Calculated properties

Q: What does rev-vdW-DF2 give for the band of the bend of OH bonded to Si (mixed with the motion of the slab's own bonds; Si-O stretch of OH bonded to Si; the lower in wavenumber of 2 such; 2 modes per cell) at the reacting site before the step O-HfCl3* + O → O-HfOCl2* + Cl (earlier: HfCl4 binds at O-H and loses Cl as HCl) on α-cristobalite SiO2(101) with 4.9 single silanols per nm² (1.6 nm² cell) (remark: such values missed their lab check in r2SCAN+rVV10; less sure, as it couples to atoms that were held)?
A: The harmonic wavenumber (intensity-weighted mean) is 844 cm-1.